compound	case	theory	remark	contribution of the gas-phase electronic energy to Δ‡G at T = 25 °C [kJ/mol]	continuum solvation term of the activation Gibbs energy ΔG‡ at 25 °C [kJ/mol]	ZPE contribution to ΔG‡ at 25 °C [kJ/mol]	thermal enthalpy term ΔH‡_therm of the Gibbs energy of activation at 25 °C [kJ/mol]	entropic component of the activation free energy (−TΔS, 25 °C) [kJ/mol]
Si-Si oxidation by H2O2(aq) at SiF2-Si (edge of H-passivated Si10 cage, Si(100) cluster model)	3 more waters included explicitly, 1 mol dm⁻³ etchant, oxidation proceeds stepwise	ωB97M-V/SMD//B3LYP-D4	this method missed its lab check	-28.9	27.9	1.6	-1.6	58.6
aqueous cleavage of the Si-F bond of Si(OSiH3)(OH)2-F (a cluster model of fluorinated SiO2) by OH⁻	3 additional explicit water molecules, 1 M etchant, associative mechanism	ωB97M-V/SMD//B3LYP-D4	this method missed its lab check	68.1	-17.0	-5.8	-4.2	9.0
aqueous cleavage of the Ti-N bond of Ti(OH)3-NHTi(OH)3 (a cluster model of the oxidised surface of a nitride of Ti) by oxalic acid	3 extra explicit H2O, [etchant] = 1 M, incoming ligand coordinates to the metal first	ωB97M-V/SMD//B3LYP-D4	this method missed its lab check; rough, as its top isn't a saddle; the metal has fewer neighbors than in many solids, so may react far more easily than its film; the metal may hold too few waters; ωB97M-V's barriers on metals are below measured ones; forms with a further bridge, which can be much lower, were left out	154.4	-58.5	-15.5	2.1	-9.0
the aqueous cleavage of the Si-N bond of Si(NH2)2(OH)-NHSiH3 (a cluster model of silicon nitride) by water (helped by ethylenediamine)	3 further explicit waters, etchant at 1 mol/L, associative path	ωB97M-V/SMD//B3LYP-D4	this method missed its lab check; ωB97M-V's Si-N barriers are far below those from measured etch rates	26.3	-32.6	11.3	-6.7	67.5
Ge–O bond cleavage in GeCl(OH)2-OGeH3 (a cluster model of GeO2) by H2O2 in aqueous solution with the reagent's O–O bond left intact	3 additional explicit water molecules, 1 M etchant, associative mechanism	ωB97M-V/SMD//B3LYP-D4	this method missed its lab check	-36.7	28.3	4.2	-0.2	53.2
solution-phase Si-Si bond oxidation of Si(OH)3-SiH3 (Si cluster model, oxidizer: H2O2, solvent: water)	4 more waters included explicitly, 1 mol dm⁻³ etchant, oxidation proceeds stepwise	ωB97M-V/SMD//B3LYP-D4	this method missed its lab check	21.4	13.8	4.3	-3.7	60.1
hydrolytic cleavage of the silicon–oxygen bond of the SiO2 model compound Si(OSiH3)2(OH)-OSiH3 by H3O⁺ in aqueous acid	3 additional explicit water molecules, 1 M etchant, associative mechanism	ωB97M-V/SMD//B3LYP-D4	this method missed its lab check; probably too high, as the hydronium must stay beside the bond	-27.5	48.4	4.8	-5.3	67.7
HF-induced splitting of Ga(OH)2(H2O)-PH2 (GaP model cluster) at its Ga–P bond under aqueous conditions	2 extra explicit H2O, [etchant] = 1 M, incoming ligand coordinates to the metal first	ωB97M-V/SMD//B3LYP-D4	this method missed its lab check; the metal has fewer neighbors than in many solids, so may react far more easily than its film; the metal may hold too few waters; ωB97M-V's barriers on metals are below measured ones	88.5	-8.3	-12.2	-2.2	4.6
aqueous cleavage of the Si-O bond of Si(OSiH3)(OH)2-OSiH3 (a cluster model of SiO2) by water (helped by NH4⁺)	3 additional explicit water molecules, 1 M etchant, associative mechanism	ωB97M-V/SMD//B3LYP-D4	this method missed its lab check	33.0	-16.3	10.1	-8.0	73.9
silicon nitride wet-etch step in which H2O cleaves the Si-N bond of the model cluster Si(NH2)3-NHSi(NH2)3 in aqueous solution	microsolvated by 3 additional waters, in pure water, associative channel	ωB97M-V/SMD//B3LYP-D4	this method missed its lab check; ωB97M-V's Si-N barriers are far below those from measured etch rates	5.8	7.5	10.5	-3.8	52.0
Si–O bond cleavage in Si(OH)3-OSi(OH)3 (a cluster model of SiO2) by F⁻ in aqueous solution	6 additional explicit water molecules, 1 M etchant, associative mechanism	ωB97M-V/SMD//B3LYP-D4	this method missed its lab check	53.6	3.9	-0.8	1.6	-4.3
Si–Ge bond oxidation in SiH(GeH3)(SiH3)-GeH3 (SiGe cluster model) by aqueous H2O2	3 more waters included explicitly, 1 mol dm⁻³ etchant, oxidation proceeds stepwise	ωB97M-V/SMD//B3LYP-D4	this method missed its lab check; ωB97M-V's barriers for Ge and SiGe are far above those from measured etch rates	63.7	21.0	-2.0	-2.5	59.6
the aqueous oxidation of the Ge-H bond of GeH2(SiH3)-H (a cluster model of SiGe) by H2O2	3 further explicit waters, etchant at 1 mol/L, one-step oxidation	ωB97M-V/SMD//B3LYP-D4	this method missed its lab check; B3LYP-D4 and ωB97M-V disagree, so the saddle may be misplaced; probably too high, as this functional overestimates saddles with a long O-O bond; ωB97M-V's barriers for Ge and SiGe are far above those from measured etch rates	96.4	34.7	-7.4	1.4	43.7
Si–Si bond cleavage by aqueous F⁻ at the (100)-like Si(OH)F-Si edge site of the H-terminated Si10 cage cluster	3 additional explicit water molecules, 1 M etchant, associative mechanism	ωB97M-V/SMD//B3LYP-D4	this method missed its lab check	24.5	13.1	-15.9	-0.3	-0.9
the aqueous cleavage of the Si-F bond of Si(SiH3)3-F (a cluster model of silicon after a halogen's etch) by acid hydrolysis with H3O⁺	3 further explicit waters, etchant at 1 mol/L, direct path with no adduct	ωB97M-V/SMD//B3LYP-D4	this method missed its lab check; a structure keeps a stray imaginary mode; rough, as its top isn't a saddle; probably too high, as the hydronium must stay beside the bond	84.7	-51.2	3.7	-2.1	56.1
aqueous oxidation of the Si-Si bond of SiH2(OH)-SiH2CH3 (a cluster model of carbon-doped silicon) by HO2⁻	3 more waters included explicitly, 1 mol dm⁻³ etchant, oxidation proceeds stepwise	ωB97M-V/SMD//B3LYP-D4	this method missed its lab check	21.5	9.8	-1.5	-2.3	8.2